Calculated properties

* Int2 (GeH2(OH)-SnH3 + HF, Ge–Sn cleavage, GeSn cluster model, aq.), 3 further explicit waters, etchant at 1 mol/L, associative path; at this point: with the bond broken and a new group on the center: B3LYP-D4/C-PCM interatomic distance r(Ge-Sn) for the bond to the departing group 5.121 angstrom, new-bond length d(Ge–F) 1.811 angstrom, angle subtended at the central atom by the added group and the leaving group 87 °
* the fourth transition state in the aqueous cleavage of the Ge-Sn bond of Ge(OH)3-SnH3 (a cluster model of GeSn) by F⁻, 3 further explicit waters, etchant at 1 mol/L, associative path; at this point: H transfer: B3LYP-D4/C-PCM interatomic distance r(Ge-Sn) for the bond to the departing group 4.396 angstrom, imaginary frequency magnitude 1242 cm-1